| crystal | symmetry | functional | net moment [μB per atom] |
|---|---|---|---|
| Ga2Ti7O6 | #12 | DFT (r2SCAN) | 0.0 |
| AgCuMgSiTe4 | I-4 | r2SCAN+rVV10 | 0.0 |
| Hf2TaMn3 | P-3m1 | DFT (r2SCAN) | 0.2 |
| MnSi2 | P4/mmm | DFT (r2SCAN) | 0.0 |
| Y5Hg2Te2 | #64 | r2SCAN+rVV10 | 0.1 |
| LaCoNiAs2 | P4/nmm | DFT (r2SCAN) | 0.0 |
| Y2PbTe | #123 | r2SCAN+rVV10 | 0.0 |
| chalcopyrite AgInS2 | #122 | r2SCANh | 0.0 |
| NaInO2 | #166 | DFT (r2SCAN) | 0.0 |
| Mg2GeO4 | #164 | DFT (r2SCAN) | 0.0 |
| ZrNb3O6 | #148 | DFT (r2SCAN) | 0.0 |
| BaGa2SiSe6 | #1 | r2SCAN+rVV10 | 0.0 |